First-principles data

Ru (P63/mmc, no. 194), random distribution of S on the Ru sublattice, 3.1 per 100 lattice sites / GGA-PBEsol / minimum interatomic distance r_min for S-S pairs 3.13 Å / smallest separation between any sulfur atom and its nearest ruthenium neighbour 2.28 Å / minimum interatomic distance r_min for Ru-Ru pairs 2.55 Å